Calculated properties

r2SCAN with HSE06 band edges gives terbium on the barium site in orthorhombic Ba2 N8 Si5 (Pmn21) (site 2a at 0 0.14 0.37) (remark: further charges may be stable) a unpaired electrons outside 4f shells (charge 0) of 1.

r2SCAN+rVV10 with HSE06 band edges predicts that gadolinium on the strontium site in orthorhombic S2 Sr3 Te1 (Immm) (site 4i at 0 0 0.32) (remark: further charges may be stable) has a unpaired electrons outside 4f shells (charge +1) of 0.00 and a unpaired electrons outside 4f shells (charge 0) of 1.